formula; symmetry; case; method; remark; result
BaBe2N2; I4/mcm; -; r²SCAN; -; "shear modulus μ 64 GPa; Young's modulus 159 GPa"
AgCd2InS4; Pmn21; -; r²SCAN; -; high-frequency dielectric constant ε∞ (r2SCAN) 5.85
Re4As6Se3; R3m; -; r²SCAN+rVV10; -; bulk modulus B 112 GPa
MnGe2Se4(1 0 0); Cm; -; r²SCAN+rVV10; -; surface energy 0.17 J m-2
Zr3Mn2Ga6; Pmmn; -; r²SCAN; -; "largest atom-resolved magnetic moment 3.49 μ_B; saturation magnetization 0.00 T; absolute spin polarisation at the Fermi level 0.00 %; energy gain of the FM state over the most stable alternative spin configuration -28 meV per magnetic atom"
ScZr2Sb(1 1 0); P42/mmc; -; r²SCAN+rVV10; -; surface energy 1.54 J m-2
CuGe12Si16P3; P1; zinc interstitial (Zn_i); r²SCAN; with the framework broken; binding energy Eb of one inserted Zn atom -0.82 eV
CaCo2O4; I41/a; -; r²SCAN+U; -; mean atomic volume 11.1 Å^3/atom
Fe7RhSe16; R-3; -; r²SCAN; -; net spin moment 0.00 Bohr magnetons per atom
Ca2NiTeO6; P21/c; -; r²SCAN; -; bulk modulus B 151 GPa
LuAg16In7B8S32; I-4; -; HSE06; -; "calculated SOC-corrected band gap 2.20 eV; mass per unit volume 4.85 g/cc; decomposition energy (negative if stable) 45 meV/atom"
PrHgTl; P-62m; -; r²SCAN; -; mean atomic volume 27.6 Å^3/atom
Sr2(O2)F2(1 0 -1); C2/m; -; r²SCAN; -; surface energy 0.34 J m-2
Cs16Hg7SnI8Br24; Cm; -; the Bethe-Salpeter equation (on r²SCAN's bands); -; "BSE binding energy of the lowest singlet exciton 0.650 eV; energy of the first bright exciton relative to the lowest singlet exciton 342 meV; energy of the first non-dark singlet exciton relative to the lowest singlet 12 meV; exciton singlet–triplet splitting 272.9 meV"
WMn3Ni12; P4/mmm; -; r²SCAN; the magnetic order is undecided; net spin moment 0.00 Bohr magnetons per atom
Sr16Ge15NbO48; Fm-3m; -; HSE06; -; formation enthalpy -2.31 eV/atom
Be15FeO16; Cm; -; r²SCAN, with HSE06's ε∞; -; low-frequency dielectric constant 7.8
NbTe5; Cmcm; -; r²SCAN; -; mean atomic volume 34.5 Å^3/atom
Y2RhGa; P21/m; -; r²SCAN+rVV10; -; bulk modulus B 82 GPa
NaSrSb; Pnma; -; r²SCAN; -; bulk modulus B 30 GPa
Ca5Pd6Ge6; Im-3m; (111) surface; RPBE; -; energy of adsorption of CO (GGA-RPBE) -1.06 eV
Sc4TeS2; R-3m; -; r²SCAN; the magnetic order is undecided; net spin moment 0.03 Bohr magnetons per atom
ScInS3; C2/m; -; HSE06; -; "calculated minimum direct band gap 0.90 eV; calculated SOC-corrected band gap 0.90 eV"
NbTe3; P21/m; -; rev-vdW-DF2; -; "mass per unit volume 7.28 g/cc; decomposition energy (negative if stable) 61 meV/atom; total DOS at the Fermi energy 0.42 per eV per atom"